First-principles data

Task: estimate the r2SCAN result for InCu2Sr2 (C2/c).
Answer: states at the Fermi level 0.67 per eV per atom

Task: estimate the r2SCAN result for AlCu2Pd5 (Pbam).
Answer: states at the Fermi level 0.25 per eV per atom